Computed values

Task: estimate the r²SCAN result for AlZnAgPd (P-43m).
Answer: electronic density of states near the Fermi level (within about 0.4 eV) 0.270 states/eV per atom and ΔE relative to the F-43m configuration -9.077 meV per atom

Task: estimate the LDA result for HgMnTe2 (R-3m) (moments at tetrahedral angles).
Answer: electronic density of states near the Fermi level (within about 0.4 eV) 0.624 states/eV per atom and max. atomic spin moment ms 2.819 μB

Task: estimate the GGA-PBEsol result for In3Ag8Sb (R3m) (remark: doubtful: the k-mesh, or the interpolation on it, may be too coarse).
Answer: electronic density of states near the Fermi level (within about 0.4 eV) 0.275 states/eV per atom

Task: estimate the MS-B86bl result for ZrInN2 (P4/mmm).
Answer: electronic density of states near the Fermi level (within about 0.4 eV) 0.283 states/eV per atom

Q: What does HISS give for ZrCrAs (Pnma) (on the lattice of ZrCrP)?
A: The electronic density of states near the Fermi level (within about 0.4 eV) is 0.226 states/eV per atom and the max. atomic spin moment ms is 3.505 μB.

Q: What does HSE give for Pt2NiAgCo8 (P2/m) (on the lattice of Pt2NiAgCu8)?
A: The electronic density of states near the Fermi level (within about 0.4 eV) is 0.281 states/eV per atom, the spin polarisation near the Fermi level is -41.25 % and the max. atomic spin moment ms is 2.330 μB.

Task: estimate the GGA-PBEsol result for Ga2Ru2Ca3Sr (Cm) (+2.25% [010]/[100] shear strain).
Answer: electronic density of states near the Fermi level (within about 0.4 eV) 0.677 states/eV per atom, E_strain 0.860 meV per atom and τ 0.404 GPa

Q: What does LDA give for Sn4Rh (P3121) (at 2 GPa)?
A: The electronic density of states near the Fermi level (within about 0.4 eV) is 0.322 states/eV per atom.

Task: estimate the r²SCAN result for FeVTa6 (Fmmm).
Answer: electronic density of states near the Fermi level (within about 0.4 eV) 0.990 states/eV per atom

Q: What does WC give for Al2Co3Se6 (R3) (FM configuration)?
A: The electronic density of states near the Fermi level (within about 0.4 eV) is 0.706 states/eV per atom, the spin polarisation near the Fermi level is -20.26 % and the max. atomic spin moment ms is 1.312 μB.

Task: estimate the rSCAN result for tantalum monoxide (I-4m2).
Answer: electronic density of states near the Fermi level (within about 0.4 eV) 0.611 states/eV per atom

Q: What does GGA-PBEsol give for NbMn8Co3 (P3m1)?
A: The electronic density of states near the Fermi level (within about 0.4 eV) is 1.310 states/eV per atom, the spin polarisation near the Fermi level is 5.47 % and the max. atomic spin moment ms is 1.329 μB.

Task: estimate the r²SCAN result for Ni6InO8 (Fm-3m).
Answer: electronic density of states near the Fermi level (within about 0.4 eV) 0.649 states/eV per atom, spin polarisation near the Fermi level -42.16 % and max. atomic spin moment ms 0.177 μB

Task: estimate the r²SCAN result for Ta3Pb (I-42m) (-3% biaxial strain in the (110) plane).
Answer: electronic density of states near the Fermi level (within about 0.4 eV) 0.655 states/eV per atom, E_strain 31.86 meV per atom and mean in-plane stress σ∥ (positive = tensile) -4.340 GPa

Q: What does GGA-PBEsol give for Sn5Ge6C (P3m1)?
A: The electronic density of states near the Fermi level (within about 0.4 eV) is 0.194 states/eV per atom.

Task: estimate the SCAN+rVV10 result for TiHfC (R3m).
Answer: electronic density of states near the Fermi level (within about 0.4 eV) 0.430 states/eV per atom